First-principles data

SiHMe3 adsorbed on hydroxylated monoclinic ZrO2(-111), with 4.5 bridging OH per nm², coverage 0.75 per nm², intact / rev-vdW-DF2//r²SCAN+rVV10 (remark: not checked against measurements) / adsorption energy (negative if bound) -0.60 eV
bare Ru(0001), surface Ru atom (bonded to 9 Ru, and to Mo of the adsorbate; level with the adsorbate-free surface's top heavy atom; one of 2 alike) beside the adsorbed product of the step MoO2Cl* → MoO2* + Cl* (earlier: MoO2Cl2 dissociates at its bond to Cl), coverage 0.99 per nm² / RPBE ΔSCF on r²SCAN+rVV10 geometries (remark: its lab check passed, but had no case like this; the product may have lower forms) / core-level Ru 3d5/2 binding energy (from the Fermi level, calibrated to one measured line) 279.63 eV / core-level Ru 3d5/2 binding-energy shift (relative to the substrate's own line) -0.37 eV
V_O near the a-HfO2/a-In2O3 interface, mixed Hf/In coordination (3 Hf, 1 In), 1.7 Å inside a-HfO2 from interface 2 / TASK (remark: one site in one model; shallow levels aren't counted; a nearby site is lower; a lower state of another sort isn't counted; a lower structure may be missing) / stable charge across the gap of amorphous In2O3 2 e
cyclo[CH(SiI)CHCHCHCH] adsorbed on Co/Si-terminated CoSi(100) / optB88-vdW//rev-vdW-DF2 (remark: the same calculation in rev-vdW-DF2 missed its lab check) / formation energy (against HI(g), SiH4(g), CH4(g) and H2(g)) 2.79 eV